DFT results

| formula | space group | theory | ratio of the second-greatest to the greatest of the three principal plasma energies | share of sunlight that a flat surface absorbs [%] | transmittance of daylight through a film 10 nm thick [%] | plasmonic quality −ε1/ε2 at 633 nm | reflectance at 633 nm [%] | contrast of the reflectance between polarisations at 633 nm [points] |
|---|---|---|---|---|---|---|---|---|
| In3Se2 | R-3m | r2SCAN+rVV10 | 1 | 54 | 63 | 0.00 | 14 | 15 |
| CoTiZr | Pnma | DFT-r2SCAN | 0.89 | 43 | 16 | 0.00 | 54 | 10 |